First-principles data

A surface Al atom (bonded to 3 N, and to N of the adsorbate; 0.1 Å below the adsorbate-free surface's top heavy atom; one of 2 alike) beside intact adsorbed N2H4 on bare AlN (101̄0) substrate (coverage 1.08 × 10¹⁴ cm⁻²) was studied in PBEsol ΔSCF on r2SCAN+rVV10 geometries (remark: its lab check passed, but had no case like this), where its core-level Al 2p3/2 binding-energy shift (relative to the substrate's own line) equals 0.46 eV.
Within HSE06 ΔSCF on r2SCAN+rVV10 geometries, a surface Al atom (bonded to 3 O, and to O of the adsorbate; 0.6 Å below the adsorbate-free surface's top heavy atom) beside reacted EtOH (split into C2H5O (on Al) and H (on O)) on bare amorphous Al2O3 (coverage 0.90 per nm²) (remark: one small patch, and a learned potential made the glass; other products may be lower) is found to have a core-level Al 2p3/2 binding-energy shift (relative to the substrate's own line) of -0.03 eV.